DFT results

| Formula | Symmetry | System | measured | Functional | Remark | Effective mass of electrons [m_e] |
|---|---|---|---|---|---|---|
| YIn3O6 | R3 | on the lattice of BiIn3O6 | - | GGA-PBE | - | 0.24 |
| CuSbF4 | R-3m | - | - | LDA | - | 0.94 |
| Na3Ag2Cl5 | C2/m | - | - | AM05 | - | 0.37 |
| Sn3S2Se4 | C2/m | - | - | PBE+D3(BJ) | doubtful | 0.32 |
| Sc5InN6 | P2/m | +0.8% biaxial strain in the (001) plane | - | GGA-PBEsol | - | 0.26 |
| Na3NbO8 | I-42m | +2% biaxial strain in the (001) plane | - | PW91 | - | 2.41 |
| AlGaPSb | Pm | - | - | GGA-PBEsol | doubtful | 0.15 |
| BaPbCl6 | R-3m | - | - | SCAN | - | 0.25 |
| CsCdBr3 | P63/mmc | +0.5% uniaxial strain along [0001] | - | r²SCAN | - | 0.33 |
| GaYN2 | P-4m2 | - | - | PBE+D3(BJ) | - | 0.22 |
| 4H-CdTe | P63mc | - | CdTe (cubic, F-43m): electron mass 0.096 m_e | GGA-PBEsol | - | 0.06 |
| GaAl6N7 | R3m | at 10 GPa | - | r²SCAN | - | 0.38 |
| LaYAl2O6 | R32 | - | - | GGA-PBE | - | 1.30 |
| Sc3GaN4 | R-3m | on the lattice of Sc3InN4 | - | GGA-PBEsol | - | 0.35 |
| NaK3H4 | Pmmm | - | - | r²SCAN | - | 0.51 |
| PbFCl-type BaFCl | - | - | - | LDA | - | 0.51 |
| PbSb2O6-type strontium metaantimonate | P-31m | -3% uniaxial strain along [0001], other dimensions held | - | PBE+D3(BJ) | - | 0.40 |
| ScCu2GaO4 | P-3m1 | -1.5% biaxial strain in the (0001) plane | - | GGA-PBEsol | - | 0.47 |
| WMo3O12 | Pm | - | - | LDA | - | 0.91 |
| GeSc4Te7 | P-3m1 | - | - | rev-vdW-DF2 | - | 0.59 |
| In2AlGaSSe3 | P3m1 | -0.8% uniaxial strain along [1-100] | - | PBE+D3(BJ) | - | 0.14 |
| Ga3AlP4 | Amm2 | +2% biaxial strain in the (001) plane, other dimensions held | - | PBEsol+D3 | doubtful | 0.20 |
| PF4I | P4/nmm | - | - | PBE+D3(BJ) | - | 0.47 |
| Ag5Cl3I2 | Immm | +3% biaxial strain in the (001) plane, other dimensions held | - | GFN1-xTB (tight binding) | - | 0.61 |